At the rVV10 level, B₃PN₂ (Cmcm) (remark: doubtful: the cells may differ in a second way, such as a distortion that only some of them made, so their differences needn't come from the stated change) shows a hole conductivity effective mass (directional harmonic mean) of 0.291 m_e.
According to PBEsol, Hf₃CN₂ (P3̄m1) (remark: without LO-TO splitting) has a highest phonon wavenumber at q = 0 (without LO–TO splitting) of 611 1/cm.
According to MACE-MPA-0 (machine-learned potential), Sr2IrCu (R3m) has a formation enthalpy of -0.19 eV per atom.
According to N12-SX, AlBP₂ (R3m) (at a pressure of 3 GPa) has a calculated direct band gap of 2.643 eV.
According to HSE06, BaAgAu₂Ga (I4̄m2) has a cell volume per atom of 24.3 Å^3/atom.
At the PBEsol level, InGa3AsSb3 (Cm) shows a formation enthalpy of 0.01 eV per atom.
At the PET-MAD-S 1.6 (machine-learned potential) level, YZrCu₂ (Amm2) shows a wavenumber of the lowest-lying optical phonon at the Brillouin zone centre (negative if imaginary) of 124.8 1/cm.
At the PBEsol level, RuPb2 (I4/mcm) shows a D(E) averaged from about 0.4 eV below to about 0.4 eV above E_F of 0.871 states/eV per atom, a Hill shear modulus of 46.84 GPa, a VRH Young's modulus of 122.6 GPa, a C11 of 176.3 GPa, a C12 of 67.26 GPa and a C13 of 79.86 GPa.